DFT results

With r2SCAN+rVV10, we obtain for Tl2SeO3 (space group Cm, no. 8) a calculated smallest direct gap of 3.20 eV.
With PBEsol, we obtain for CsEuCl3 (space group Pm-3m, no. 221) a f-electron excitation energy to the unoccupied bands in the Hubbard-I approximation of 2.8 eV.
Calculations on LaAg4F12 (space group Im-3, no. 204) with r2SCAN (remark: the magnetic order is undecided) yield a magnetic moment of 0.0 μB per atom.
With PBEsol, we obtain for Th5Si3N (space group P6_3/mcm, no. 193) (compare: mixture) a volume V from the PBE functional revised for solids (PBEsol) of 22.89 Å3/atom and a formation energy calculated with the PBEsol functional of -0.862 eV per atom.
With r2SCAN+rVV10, we obtain for C3N3Cl3 (space group C2/c, no. 15) a calculated band gap of 4.0 eV.
Calculations on Cu2UO2(PO4)2 (space group C2/m, no. 12) with r2SCAN yield a spin polarisation of the current along its most favourable direction of 0.0 %, a maximal altermagnetic spin-splitting energy of 0.00 eV, an average AM spin splitting of 0.000 eV and an energy gain of the most stable altermagnetic configuration over the lowest non-altermagnetic one of -9.2 meV per magnetic atom.
Calculations on V4Ir2CN (space group P-3m1, no. 164) with r2SCAN yield a cell volume per atom of 11 Å3/atom.
Calculations on Zr2Pd3CuIn2 (space group R3m) with r2SCAN yield a compression modulus of 145 GPa.
With r2SCAN, we obtain for URuPtGaSi (space group P4/nmm, no. 129) a largest atom-resolved magnetic moment of 2.36 μ_B, a net magnetization of 0.00 T, a modulus of the electron spin polarization P(EF) of 0.0 % and an energy of the lowest non-ferromagnetic order relative to the ferromagnetic state of -127.5 meV per magnetic atom.
With a learned potential, which relaxed it where DFT didn't, we obtain for Li3OsO4 (space group P21/c) a MLIP-relaxed volume of 8.57 Å3/atom, a formation energy after relaxation with a machine-learned potential only of -1.723 eV per atom and an energy above the convex hull after relaxation with a machine-learned potential alone of 60 meV/atom.
With r2SCAN+rVV10, we obtain for NaTlTe2 (space group I-42d, no. 122) a calculated smallest direct gap of 0.95 eV.
With PBE, we obtain for Ta3GeC (space group I4/mcm, no. 140) a calculated band gap of 0.0 eV.